DFT-LDA gives antipolar orthorhombic (Pbca) Hf0.5Zr0.5O2 with S on 1.56% of the anion sites (zero pressure, one Hf16Zr16O63S SQS) (remark: not checked against measurements) an energy relative to the polar Pca21 phase of -17.6 meV per formula unit.
DFT (PBEsol) predicts that Al-doped antipolar Pbca ZrO2 (Al on 12.5% of cation sites, compensating vacancies on 3.12% of O sites) with the dopants filling adjacent cation planes normal to the polar-phase c axis one after another (σ = 0, Zr28Al4O62 supercell) (remark: not checked against measurements; the polar phase is strongly distorted) has an energy relative to the polar Pca21 phase of 20.8 meV per formula unit.
HSE06 on r2SCAN+rVV10 geometries gives vacancy-compensated Ho-doped HfO2 in the antipolar Pbca structure, 12.5% Ho on cation sites, 3.12% V_O on O sites (zero pressure, one Hf28Ho4O62 SQS) (remark: not checked against measurements) an energy relative to the polar Pca21 phase of -1.3 meV per formula unit.
DFT (PBEsol) predicts that t-phase Hf0.5Zr0.5O2 (P42/nmc) with 18.8% Eu (cation-site basis) and 4.69% compensating O vacancies (O-site basis) (zero pressure, one Hf13Zr13Eu6O61 SQS) (remark: the same calculation in r2SCAN+rVV10 missed its lab check; the polar phase is strongly distorted; a more distorted form of the stress-free polar phase is lower; the tetragonal cell is distorted, and is tetragonal only on average; nearer to cubic than to tetragonal) has an energy relative to the polar Pca21 phase of -79.5 meV per formula unit.